Calculated properties

At the r²SCAN level, W2CrMoO12 in P4 (remark: doubtful: it includes the strain energy of another functional's geometry) shows a WMoO6–WCrO6 mixing energy (P4cc endmembers as reference) of 14.07 meV atom⁻¹.